Simulation summary

When a TeO2(101) (P41212)/Cs2P3(001) (Fmmm) heterostructure is calculated with r²SCAN+rVV10 with HSE06 band edges, the valence offset (film less substrate) is -3.50 eV and the conduction offset (film less substrate) is -0.76 eV.
We ran r²SCAN with HSE06 band edges on crystalline AlW on a-HfO2, with 7 O/nm² at the interface (remark: a learned potential made the glass; doubtful) and found that its hole barrier is 4.026 eV.
When a Lu2Si2O7(010) (C2/m)/MgF2(110) (P42/mnm) heterostructure is calculated with r²SCAN+rVV10 with HSE06 band edges, the valence offset (film less substrate) is 3.87 eV and the conduction offset (film less substrate) is 0.97 eV.
When the GaAs/In0.125Al0.875P0.875Sb0.125 heterojunction, strained to GaAs (001) is calculated with HSE06+SOC, the electron barrier from the first layer into the second is -0.103 eV, the hole barrier from the first layer into the second is 0.536 eV, the theoretical first layer's gap is 1.304 eV and the theoretical second layer's gap is 1.737 eV.
We ran r²SCAN+rVV10 on MoSi2(001) (I4/mmm) on top of InGaO3(10-12) (P63/mmc) and found that its shortest distance across is 1.63 Å and its interface dipole is -1.18 eV.
We ran a dielectric-dependent hybrid+SOC on the β-In0.25Al0.75GaO3/β-Ga1.75Al0.25O3 heterojunction, strained to β-Ga2O3 (001) (remark: this method failed a lab check: barrier for holes) and found that its hole barrier from the first layer into the second is -0.010 eV.
When a film of a-Y0.6Mg0.4O1.3 on 4H-SiC is calculated with dielectric-dependent PBE0 (remark: a learned potential made the glass), the theoretical insulator gap is 5.578 eV.
When Pbam Ti9Se2(010) on P-3m1 SrMg2Bi2(0001) is calculated with r²SCAN+rVV10 (remark: this method failed a lab check: work of separation), the work of separation is 1.21 J/m².
When Pnma YF3(101) on Fm-3m NiSi2(111) is calculated with r²SCAN+rVV10 (remark: this method missed its lab check), the static permittivity of the film along the normal is 12.1.
When the interface between Ir(001) and SiO2(100) (rutile type) is calculated with r²SCAN+rVV10 with HSE06 band edges, the electron barrier is 3.35 eV.
When the interface between Ni(111) and orthorhombic perovskite-structured SrHfO3(001) is calculated with r²SCAN+rVV10 with HSE06 band edges, the electron barrier is 2.28 eV.
When the β-Al1.5In0.25Ga0.25O3/β-Ga0.75Al1.25O3 heterojunction, strained to β-Ga0.75Al1.25O3 (010) is calculated with a dielectric-dependent hybrid+SOC (remark: this method failed a lab check: barrier for holes), the hole barrier from the first layer into the second is -0.123 eV.
When a film of a-Hf0.8Al0.2O1.9 on Si3Ge is calculated with r²SCAN with hybrid band edges (remark: a learned potential made the glass; this method failed its lab check), the electron barrier is 1.538 eV and the hole barrier is 3.936 eV.
When Zn3Ni on amorphous Al2O3 is calculated with r²SCAN with HSE06 band edges (remark: a learned potential made the glass; doubtful), the hole barrier is 4.661 eV.
We ran DFT-r2SCAN on substitutional Sc on the Ni site at the NiSi0.5Ge0.5(010)/Si0.5Ge0.5(001) interface (1.62×10¹⁴ per cm²) (remark: another sort of site lies lower; a lone dopant may differ; an idealized interface; this method failed its lab check) and found that its energy relative to the main interface site (in place of Si, in the interior of Si0.5Ge0.5) is 2.86 eV, its energy relative to the main interface site (as an interstitial, in the interior of Si0.5Ge0.5) is 2.80 eV, its energy relative to the main interface site (in place of Ni, in the second atomic layer of NiSi0.5Ge0.5) is 0.00 eV, its energy relative to the main interface site (in place of Ge, in the third atomic layer of NiSi0.5Ge0.5) is -0.01 eV, its energy relative to the main interface site (in place of Ni, in the interior of NiSi0.5Ge0.5) is 1.51 eV and its energy relative to the main interface site (in place of Ge, in the interior of NiSi0.5Ge0.5) is 0.23 eV.
When an a-SiO2/mostly crystalline HfO2 interface with a 75/25 Ba/B mixed-oxide layer is calculated with DFT-r2SCAN (remark: a learned potential made the glass), the threshold shift is -1.201 V, the added thickness is 2.842 Å and the energy per cation from its crystalline oxide is -1.314 eV.